Computed values

| formula | space group | method | remark | result |
|---|---|---|---|---|
| cubic LaMgRh₄ | F4̄3m, cubic | HSE12+SOC | - | calculated band gap 0.00 eV |
| rhombohedral BTi₂ | R3m, rhombohedral | DFT-PBEsol | without LO-TO splitting | highest optical phonon frequency at Γ 977 1/cm |